r2SCAN predicts that Os_Al in α-aluminum(III) oxide (R-3c) (N↑ − N↓ equivalent to 3 μB at q = +2 and 2 μB at q = +1) (remark: such values missed their lab check) has an emission linewidth at 0 K for electron capture by the +2 charge state of 0.70 eV.
DD-r2SCAN predicts that Ta_i in elemental silicon (N↑ − N↓ equivalent to 1 μB at q = 0 and 0 μB at q = -1) (remark: such values missed their lab check) has an emission linewidth at 0 K for electron capture by the 0 charge state of 0.09 eV and a full width at half maximum of the emission band at 0 K for hole capture at charge -1 of 0.11 eV.
HISS predicts that N_Si in beta-trisilicon tetranitride (total magnetization (μB): 1 for q = 0, 0 for q = -1, metastable minimum for q = 0) (remark: such values missed their lab check) has an emission linewidth at 0 K for electron capture by the 0 charge state of 0.72 eV and a full width at half maximum of the emission band at 0 K for hole capture at charge -1 of 0.69 eV.
HISS predicts that Pt on Hf's site in HfZrO4 (Pc) (net spin 1 μB at charge -1 and 0 μB at charge -2, in a metastable form at charge -1) (remark: such values missed their lab check) has an emission linewidth at 0 K for electron capture by the -1 charge state of 0.60 eV.
HSE06 gives S_Si in 4H-carborundum (at the k site of Si, total magnetic moment 1 μ_B for q = +1 and 0 μ_B for q = 0) (remark: the same atoms are lower as another defect; such values missed their lab check) an emission linewidth at 0 K for electron capture by the +1 charge state of 0.40 eV and a full width at half maximum of the emission band at 0 K for hole capture at charge 0 of 0.42 eV.
HISS predicts that Ir_i in m-hafnium(IV) oxide (N↑ − N↓ equivalent to 0 μB at q = +3 and 1 μB at q = +2) (remark: a lower electronic state was found; an unsure charge correction; such values missed their lab check) has an emission linewidth at 0 K for electron capture by the +3 charge state of 0.71 eV.
DD-r2SCAN gives the S_O–v_O center in quartz (silicon(IV) oxide) (P3221) (total magnetization (μB): 1 for q = +1, 0 for q = 0, metastable minimum for q = 0) (remark: one charge is never the lowest (negative U); such values missed their lab check) an emission linewidth at 0 K for electron capture by the +1 charge state of 0.69 eV and a full width at half maximum of the emission band at 0 K for hole capture at charge 0 of 0.68 eV.
HSE06 predicts that Au_In in indium monophosphide (N↑ − N↓ equivalent to 3 μB at q = +1 and 2 μB at q = 0) (remark: the spin is unsure; such values missed their lab check) has an emission linewidth at 0 K for electron capture by the +1 charge state of 0.12 eV.
HSE06 predicts that Mo_Ge in germanium (N↑ − N↓ equivalent to 2 μB at q = 0 and 1 μB at q = -1) (remark: the spin is unsure; such values missed their lab check) has a full width at half maximum of the emission band at 0 K for hole capture at charge -1 of 0.08 eV.
DD-r2SCAN predicts that a vacancy of Ga in β-Ga2O3 (C2/m) (on the Ga site with 4 O neighbours at a mean 1.84 Å, net spin 2 μB at charge +1 and 1 μB at charge 0) (remark: the same atoms are lower as another defect; one charge is never the lowest (negative U); such values missed their lab check) has an emission linewidth at 0 K for electron capture by the +1 charge state of 0.55 eV.
DD-r2SCAN predicts that the Ga_Si–v_Si center in zincblende Si0.5Ge0.5 (F-43m) (ordered compound, not a random alloy, M_tot(q = +1) = 0 μB, M_tot(q = 0) = 1 μB) (remark: the same atoms are lower as another defect; such values missed their lab check) has an emission linewidth at 0 K for electron capture by the +1 charge state of 0.04 eV.
HSE06 predicts that Ni_Ga in gallium monoarsenide (N↑ − N↓ equivalent to 2 μB at q = -1 and 1 μB at q = -2) (remark: such values missed their lab check) has a full width at half maximum of the emission band at 0 K for hole capture at charge -2 of 0.12 eV.
HISS predicts that Ta_Ga in gallium mononitride (N↑ − N↓ equivalent to 0 μB at q = +2 and 1 μB at q = +1) (remark: such values missed their lab check) has a full width at half maximum of the emission band at 0 K for hole capture at charge +1 of 0.46 eV.
r2SCAN predicts that the v_Ga–v_O center in indium gallium zinc oxide (P2/m) (ordered-cation model, O site with local environment Ga×2, Zn×2, mean 1.99 Å, N↑ − N↓ equivalent to 1 μB at q = 0 and 0 μB at q = -1) (remark: such values missed their lab check) has an emission linewidth at 0 K for electron capture by the 0 charge state of 0.37 eV.
HISS gives v_C in cubic diamond (carbon) (total magnetization (μB): 2 for q = 0, 3 for q = -1, metastable minimum for q = 0) (remark: such values missed their lab check) an emission linewidth at 0 K for electron capture by the 0 charge state of 0.21 eV and a full width at half maximum of the emission band at 0 K for hole capture at charge -1 of 0.24 eV.